Computed values

Compound  Symmetry  System  Method  Remark  Result
a free-standing (111) film of 5 cation layers cut from polar orthorhombic (Pca21) Hf0.5Zr0.5O2  -  polar axis c, Hf and Zr in alternate planes, with 2 H2O taken up on each face per 45 Å² cell  LDA on r2SCAN+rVV10 geometries  not checked against measurements; sensitive to the arrangement of H  vacuum level at the polarization's positive face minus that at its negative face -1.31 eV
β-Ga$_{2}$O$_{3}$:La (C2/m) with [La] = 1.6×10²¹ cm⁻³ (4.17% of the Ga sites)  -  uncharged dopants in a regular array, each next to 6 oxygen atoms, r2SCAN lattice as before doping, mirror-only site symmetry, SOC ignored  HSE06 on r2SCAN geometries  not checked against measurements  theoretical mean energy of the impurity band in the gap (above the valence band edge) 0.12 eV; theoretical bottom of the impurity band in the gap (above the valence band edge) 0.06 eV; theoretical top of the impurity band in the gap (above the valence band edge) 0.15 eV; filling of the impurity band in the gap 100 %; share on La of the impurity band in the gap 6 %; share on La's neighbors of the impurity band in the gap 52 %
V_O near the Al$_{2}$O$_{3}$/Al$_{0.25}$Ga$_{0.75}$N(0001) interface  -  Al$_{2}$O$_{3}$/Al$_{0.25}$Ga$_{0.75}$N interface #1 (Ga-polar, (0001)), 3.6 Å on the amorphous Al$_{2}$O$_{3}$ side, bonded to 3 Al  HSE06  one site in one model; includes a wider rearrangement of the stack; not converged with the cell's size; a lower structure may be missing; this method missed its lab check; includes rebonding  mass-weighted displacement ΔQ between the charge states (+2/0) 12.4 amu^½ Å
reaction Ru(EtCp)2(g) + 19 H2(g) → Ru(s) + 14 CH4(g)  -  -  optB88-vdW//rev-vdW-DF2  this method missed its lab check, putting depositions too far uphill  electronic reaction energy -14.11 eV; reaction free energy with each gas at 1 bar (200 °C) -8.84 eV; reaction free energy with each gas at 1 bar (300 °C) -8.31 eV; reaction free energy with each gas at 1 bar (400 °C) -7.71 eV
ZnInGaO$_{4}$  #160  La-for-Zn substitution  DD-RSH-CAM + a hydrogenic model with r2SCAN's band mass  less sure for a partly filled d or f shell; the host's gap may be too wide; this method missed its lab check  transition level above valence band (+1/0) 4.44 eV; transition level below conduction band (+1/0) 0.03 eV
hydroxylated (101) face of α-cristobalite SiO$_{2}$ with 4.9 OH nm⁻² present as single silanols  -  band of the C-C stretch of CH2 bonded to C and Si (mixed with the C-C stretch of CH3 bonded to C; skeletal bend at Si bonded to C and three O; the higher in wavenumber of 2 such; one mode per cell) at the reacting site after the step O-H* + Si(nPr)(OMe)3 → O-Si(nPr)(OMe)2* + MeOH, cell area 1.6 nm²  PBEsol  such values missed their lab check in r2SCAN+rVV10; the product may have lower forms  harmonic wavenumber 1071 cm-1
gaseous BaI  -  name: barium monoiodide  binary-encounter-Bethe (BEB) theory on Hartree-Fock orbitals with an ωB97M-V threshold  not checked against measurements; too low, as an outer core shell is left out  total electron-impact ionization cross section at 50 eV 12.6 Å²; total electron-impact ionization cross section at 70 eV 11.4 Å²; total electron-impact ionization cross section at 100 eV 9.80 Å²; total electron-impact ionization cross section at 200 eV 6.58 Å²; total electron-impact ionization cross section at 500 eV 3.42 Å²; total electron-impact ionization cross section at 1000 eV 1.97 Å²
SiClF3 adsorbed on Si/Ti-terminated C54-TiSi2(131) (axes a < b < c)  -  -  detailed balance with unit sticking on rev-vdW-DF2  this method missed its lab check on binding energies  log10 of the desorption rate constant in s⁻¹ (200 °C) 10.3; log10 of the desorption rate constant in s⁻¹ (300 °C) 11.2; log10 of the desorption rate constant in s⁻¹ (400 °C) 11.8
wurtzite AlN  #186  complex formed by an O-for-N substitution and a vacant Al site, charge 0, spin 1, about Cs symmetry, nucleus: N with 3 Al at 1.82 to 1.83 Å, 3.36 Å from the atom with the most spin  HSE06  -  principal ¹⁴N hyperfine value (smallest in size) 4.11 MHz; principal ¹⁴N hyperfine value (middle in size) 4.57 MHz; principal ¹⁴N hyperfine value (largest in size) 21.7 MHz; core-polarization part of the isotropic ¹⁴N hyperfine coupling -5.89 MHz
Fe at the coincidence interface of Cu(111) with β-Si3N4(0001)  -  one solute atom per 0.50 nm², matched at 9:1 surface cells, rotated by 0°, Si3N4 strained by -0.3% and -0.3%  r²SCAN  not checked against measurements; an idealized interface, with no sites tried inside the Si3N4; the conductor would break within itself first; the fracture surfaces are metastable; includes a transfer of charge that parted faces wouldn't have  free-surface segregation energy from a substitutional site in bulk Cu (negative if bound) (solute on the Si3N4 fracture surface) -0.76 eV
bare NiAl(110)  -  C atom (in a molecule with no bond to the surface; bonded to 3 H and C; one of 2 alike) of intact adsorbed Ru(EtCp)2, coverage 1.08 per nm²  PBEsol ΔSCF on r2SCAN+rVV10 geometries  its lab check passed, but had no case like this; the hole is probably overscreened in this small cell  core-level C 1s binding energy (from the Fermi level, calibrated to one measured line) 284.55 eV
Cu  Fm-3m  Ge on Cu's site next to a vacancy of Cu, in the lowest form on its migration path  RPBE  a rival form or path lies close; the same calculation in PBEsol missed its lab check  lowest principal value of the elastic dipole (positive if it expands the crystal) -0.8 eV; middle principal value of the elastic dipole (positive if it expands the crystal) -0.7 eV; highest principal value of the elastic dipole (positive if it expands the crystal) -0.6 eV